Calculated properties

| Formula | Case | Theory | Remark | Result |
|---|---|---|---|---|
| clean (0001) facet of Ru | reaction [CH3O3S]* + Ru(tmm)(CO)3 → [CH3O3S]Ru(tmm)(CO)2* + CO (Ru(tmm)(CO)3 = tricarbonyl(trimethylenemethane)ruthenium) at a full inhibitor layer of methanesulfonic acid (bound by MeSO3H → CH3SO3* + ½ H2; 5.7 per nm²), 1.57 nm² cell, gas at 10 Pa | transition-state theory on optB88-vdW//r2SCAN+rVV10 | not checked against measurements; a product has no bond to the surface, and might desorb; with estimated vibrations | log10 k_des (k_des in s⁻¹) for the gaseous product at 250 °C 12.9 |
| amorphous SiO2 with 4.1 OH per nm² | reaction [C2H3O2]* + Mo(NMe2)4 → NMe2* + [C2H3O2]Mo(NMe2)3 (Mo(NMe2)4 = tetrakis(dimethylamido)molybdenum) at a full inhibitor layer of acetic acid (bound by AcOH + OH* → C2H3O2* + H2O; 3.4 per nm²), 1.45 nm² cell, gas at 10 Pa | transition-state theory on optB88-vdW//r2SCAN+rVV10 | not checked against measurements; one patch of a glass that a learned potential made; the slab has a lower form; with estimated vibrations | log10 k_des (k_des in s⁻¹) for the gaseous product at 250 °C 10.3 |
| wurtzite CoO(0001) with 5.7 bridging OH per nm² (a model of cobalt's native oxide) | reaction Ru(dmbd)(CO)3 → Ru(dmbd)(CO)2* + CO (Ru(dmbd)(CO)3 = tricarbonyl(2,3-dimethylbutadiene)ruthenium), 1.40 nm² cell, gas at 10 Pa | transition-state theory on rev-vdW-DF2//r2SCAN+rVV10 | not checked against measurements; this method nearly closes the oxide's gap | log10 k_des (k_des in s⁻¹) for the gaseous product at 250 °C 12.5 |
| Cu2O(100) with 5.6 bridging OH per nm² (a model of copper's native oxide), carrying the product of Ru(EtCp)2 → C14H17Ru* + H* (by C-H scission, and then H2O leaves to the gas, taking the surface's OH with it) | reaction Ru(EtCp)(C7H8)* + H2 → RuH(C7H8)* + EtCpH, 1.43 nm² cell, gas at 10 Pa | transition-state theory on r2SCAN+rVV10 | not checked against measurements; the precursor's own reaction is doubtful; the reference surface relaxed to a lower form; the surface rearranged as it relaxed | log10 k_des (k_des in s⁻¹) for the gaseous product at 250 °C 11.2; log10 of the reaction probability at 250 °C -20.8 |
| amorphous InGaZnO4 with 6.9 OH/nm² | reaction Mo(CO)6 → Mo(CO)5* + CO, 1.16 nm² cell, gas at 10 Pa | transition-state theory on optB88-vdW//r2SCAN+rVV10 | not checked against measurements; one patch of a glass that a learned potential made; the slab has a lower form | log10 k_des (k_des in s⁻¹) for the gaseous product at 250 °C 13.0 |
| amorphous HfO2 with 6.7 OH/nm² | reaction [C4H11O3P]* + Ru(tmm)(CO)3 → [C4H11O3P]Ru(tmm)(CO)2* + CO (Ru(tmm)(CO)3 = tricarbonyl(trimethylenemethane)ruthenium) at a full inhibitor layer of butylphosphonic acid (bound by BuPO3H2 + OH* → PC4H10O3* + H2O; 3.3 per nm²), 1.19 nm² cell, gas at 10 Pa | transition-state theory on r2SCAN+rVV10 | not checked against measurements; one patch of a glass that a learned potential made; with estimated vibrations | log10 k_des (k_des in s⁻¹) for the gaseous product at 250 °C 12.9; log10 of the reaction probability at 250 °C -22.0 |
| amorphous TiO2 with 4.1 OH/nm² | reaction O-H* + HfCl4 → O-HfCl3* + HCl at a full inhibitor layer of acetylacetone (enol) (bound by Hacac + OH* → C5H7O2* + H2O; 2.0 per nm²), 1.46 nm² cell, gas at 10 Pa | transition-state theory on r2SCAN+rVV10 | not checked against measurements; one patch of a glass that a learned potential made; with estimated vibrations | log10 k_des (k_des in s⁻¹) for the gaseous product at 250 °C 11.7; log10 of the reaction probability at 250 °C 0.0 |
| amorphous Si2N2O (1.7 NH2/nm², 3.4 OH/nm², 3.4 NH/nm²) | reaction O-H* + Hf(NEtMe)4 → O-Hf(NEtMe)3* + HNEtMe (Hf(NEtMe)4 = tetrakis(ethylmethylamido)hafnium), 1.18 nm² cell, gas at 10 Pa | transition-state theory on ωB97M-V//r2SCAN+rVV10 | not checked against measurements; an upper limit; its edge-sharing tetrahedra may be unusually reactive; one patch of a glass that a learned potential made; the slab has a lower form | log10 k_des (k_des in s⁻¹) for the gaseous product at 250 °C 12.4 |
| amorphous MoO3 with 4.1 OH per nm² (a model of molybdenum's native oxide) | reaction O-[C6H11]* + HfCl4 → O-HfCl3* + [C6H11]Cl at a full inhibitor layer of 3-hexyne (bound by hexyne + H* → C6H11*; 2.7 per nm²), 1.46 nm² cell, gas at 10 Pa | transition-state theory on optB88-vdW//r2SCAN+rVV10 | not checked against measurements; one patch of a glass that a learned potential made; other bonds change too; with estimated vibrations | log10 k_des (k_des in s⁻¹) for the gaseous product at 250 °C 12.6 |
| bare W(110) | reaction C5HF6O2* + H2O → Hhfac + OH* at a full inhibitor layer of hexafluoroacetylacetone (enol) (bound by Hhfac → C5HO2F6* + ½ H2; 2.0 per nm²), 1.48 nm² cell, gas at 10 Pa | transition-state theory on r2SCAN+rVV10 | this method missed its lab check on layers' densities and losses | log10 k_des (k_des in s⁻¹) for the gaseous product at 250 °C -15.1; log10 of the reaction probability at 250 °C -26.2 |
| bare Cu(111) | reaction CHO2* + H2 → HCOOH + H* at a full inhibitor layer of HCOOH (bound by HCOOH → CHO2* + ½ H2; 6.7 per nm²), 1.48 nm² cell, gas at 10 Pa | transition-state theory on r2SCAN+rVV10 | this method missed its lab check on layers' densities and losses | log10 k_des (k_des in s⁻¹) for the gaseous product at 250 °C 7.4; log10 of the reaction probability at 250 °C -6.8 |
| amorphous Al2O3 with 7.2 OH per nm² | reaction C3H7O* + H* → iPrOH at a full inhibitor layer of isopropanol (bound by iPrOH + OH* → C3H7O* + H2O; 3.6 per nm²), 1.11 nm² cell | transition-state theory on r2SCAN+rVV10 | this method missed its lab check on layers' densities and losses; one patch of a glass that a learned potential made; the slab has a lower form | log10 k_des (k_des in s⁻¹) for the gaseous product at 250 °C 9.4 |
| β-phase Si3N4(0001) covered by 6.0 OH and 6.0 NH per nm² | reaction O-H* + Hf(OtBu)4 → O-Hf(OtBu)3* + tBuOH (Hf(OtBu)4 = tetrakis(tert-butoxo)hafnium), 1.50 nm² cell, gas at 10 Pa | transition-state theory on ωB97M-V//r2SCAN+rVV10 | not checked against measurements; the slab has a lower form | log10 k_des (k_des in s⁻¹) for the gaseous product at 250 °C 12.7 |
| AlN(0001), with NH2 on three in four of the top Al atoms and NH3 on the rest | reaction N-H* + Hf(OiPr)4 → N-Hf(OiPr)3* + iPrOH (Hf(OiPr)4 = tetraisopropoxohafnium), 1.00 nm² cell, gas at 10 Pa | transition-state theory on optB88-vdW//r2SCAN+rVV10 | not checked against measurements; the polar slab has an unscreened field | log10 k_des (k_des in s⁻¹) for the gaseous product at 250 °C 13.0 |